Computed values

When the reaction Ga(CH3)3(g) → Ga(CH3)2* + CH3* (dissociative adsorption; Ga(CH3)2 goes to the N rest atom and CH3 to the Al adatom) at an adatom and the nearest rest atom (bare Al and bare N) on 2×2 Al adatom structure of clean AlN(000-1) (1.00 nm² surface cell) is calculated with transition-state theory on HSE06-D3(BJ)//r2SCAN+rVV10 (remark: r2SCAN+rVV10 missed its lab check on barriers), the log10 k (s⁻¹) for barrier crossing from the adsorbed state, 1100 °C is 12.5, the log10 k (s⁻¹) for barrier crossing from the adsorbed state, 1350 °C is 12.6 and the log10 k (s⁻¹) for barrier crossing from the adsorbed state, 1600 °C is 12.7. We ran transition-state theory on HSE06-D3(BJ)//r2SCAN+rVV10 on the etch step (*N)2(*NH)SiF + HCl(g) + NH3(g) → (*N)2SiClF···*NH2 + NH3(g) (HCl adding across the Si-N back bond (to *NH), with NH3 as the proton's relay) on NH2/NH-terminated β-Si3N4(0001) (6.0 NH2/nm², 6.0 NH/nm²) (1.50 nm² surface cell) (remark: r2SCAN+rVV10 missed its lab check on barriers; a higher saddle may lie on the way; the saddle covers only a later part of the step) and found that its log10 of the barrier-crossing rate constant in s⁻¹ from the path's initial state at 25 °C is -29.6, its log10 of the barrier-crossing rate constant in s⁻¹ from the path's initial state at 250 °C is -11.6 and its log10 of the barrier-crossing rate constant in s⁻¹ from the path's initial state at 600 °C is -1.9. We ran transition-state theory on HSE06-D3(BJ)//r2SCAN+rVV10 with a CCSD(T) cluster correction on the reaction GeCl2(g) + H* → GeHCl2* (insertion in a surface bond) at a surface Si atom on H-passivated Si(001)-2×1 (2.36 nm² supercell) (remark: not checked against measurements) and found that its log10 k for the surface reaction of the adsorbed reactant (k in s⁻¹, 800 °C) is 6.9 and its log10 k for the surface reaction of the adsorbed reactant (k in s⁻¹, 1000 °C) is 7.7. We ran transition-state theory on ωB97M-V//r2SCAN+rVV10 on the reaction ZrCl4 → ZrCl3* + Cl* (dissociative adsorption) on m-HfO2(-111) (clean) (1.31 nm² surface cell) (remark: r2SCAN+rVV10 missed its lab check on barriers) and found that its log10 k (s⁻¹) for barrier crossing from the adsorbed state, 100 °C is 6.5, its log10 k (s⁻¹) for barrier crossing from the adsorbed state, 200 °C is 7.8, its log10 k (s⁻¹) for barrier crossing from the adsorbed state, 300 °C is 8.7 and its log10 k (s⁻¹) for barrier crossing from the adsorbed state, 400 °C is 9.3.